We ran optB88-vdW on cubic titanium orthosilicate in F-43m (remark: doubtful) and found that its conduction-band effective mass is 3.66 m_e.
When trigonal MoW3S4Se4 in P3m1 is calculated with PBE+D3(BJ), the conduction-band effective mass is 0.57 m_e.
We ran DFT-r2SCAN on cubic K2SbNbO6 in Fm-3m and found that its conduction-band effective mass is 0.34 m_e.
When trigonal Al2In4P3As3 in P3m1 is calculated with DFT-PBE, the conduction-band effective mass is 0.05 m_e.
When alpha-germanium nitride (under biaxial strain of +2% in the (0001) plane) is calculated with DFT-PBEsol, the conduction-band effective mass is 0.24 m_e.
We ran DFT-PBEsol on rock-salt magnesium sulfide and found that its conduction-band effective mass is 0.34 m_e.
When monoclinic PtBrCl in Cc (under biaxial strain of +1% in the (010) plane) is calculated with rev-vdW-DF2, the conduction-band effective mass is 0.60 m_e.
When K4ZnP2 in C2221 (+3% biaxial strain in the (001) plane) is calculated with DFT-r2SCAN, the conduction-band effective mass is 0.27 m_e.
We ran DFT-r2SCAN on orthorhombic lanthanum metaphosphate in C222_1 (remark: doubtful) and found that its conduction-band effective mass is 7.19 m_e.
We ran DFT-PBE on monoclinic GaCuSiO4 in Cc (under biaxial strain of +3% in the (001) plane) and found that its conduction-band effective mass is 1.47 m_e.
When Ca2WTeO8 in I-4 (-2% biaxial strain in the (100) plane) is calculated with DFT-r2SCAN, the conduction-band effective mass is 1.19 m_e.
When CaPb3S2Se2 in R-3m is calculated with WC, the conduction-band effective mass is 0.17 m_e.
We ran rSCAN on rutile hafnia (under biaxial strain of +1.6% in the (001) plane) and found that its conduction-band effective mass is 0.74 m_e.
We ran GLLB-SC on CuPt-ordered AlInP2 and found that its conduction-band effective mass is 0.34 m_e.
When rhombohedral HfAl2SrO6 in R32 is calculated with DFT-r2SCAN, the conduction-band effective mass is 0.73 m_e.
When tetragonal TiZrBa2O6 in P4/mmm (pressure: 16 GPa) is calculated with DFT-PBEsol (remark: doubtful), the conduction-band effective mass is 0.62 m_e.
When 2H-silicon carbide in P6_3mc (ε_biax = +1.6% in the (10-10) plane, all other strains zero) is calculated with GFN1-xTB (tight binding), the conduction-band effective mass is 0.56 m_e. In the lab, unstrained SiC (α, wurtzite, P63mc) shows an electron mass of 0.6 m_e.
We ran DFT-PBEsol on monoclinic SnK2CSiO7 in P2_1/m and found that its conduction-band effective mass is 0.67 m_e.
When tetragonal silica in I4/mmm (pressure: 12 GPa) is calculated with DFT-r2SCAN, the conduction-band effective mass is 0.64 m_e. When SiO2 (amorphous) is measured, the electron mass is 0.5 m_e (film, tunnelling effective mass, thermally grown thin oxide, Fowler-Nordheim tunnelling).
When anatase TiO2 in I41/amd (+2.4% biaxial strain in the (001) plane, other dimensions held) is calculated with DFT-PBEsol, the conduction-band effective mass is 0.59 m_e. As measured, unstrained TiO2 (anatase, I41/amd) has an electron mass of 1 m_e (single crystal).
When BiBr in C2/m is calculated with rev-vdW-DF2, the conduction-band effective mass is 0.17 m_e.
We ran LAK on rhombohedral Mg2SeTe in R3m and found that its conduction-band effective mass is 0.23 m_e.
When a free-standing 2D crystal of CaH2O2 (lattice parameters set to CdH2O2 values) is calculated with DFT-r2SCAN, the conduction-band effective mass is 0.77 m_e.
We ran DFT-PBE on tetragonal MgPbCs2Br6 in P4/mmm (remark: doubtful) and found that its conduction-band effective mass is 0.41 m_e.